{"compound": "(221)-oriented La3Zn surface", "space_group": "No. 221", "method": "r²SCAN", "work function [eV]": 2.83}
{"compound": "(110)-oriented YNi surface", "space_group": "No. 221", "system": "no spin", "method": "r²SCAN", "work function [eV]": 3.16}
{"compound": "(021)-oriented MoBe surface", "space_group": "No. 63", "method": "r²SCAN", "work function [eV]": 4.73}
{"compound": "(101)-oriented MgRuSi surface", "space_group": "No. 62", "method": "r²SCAN", "work function [eV]": 3.79}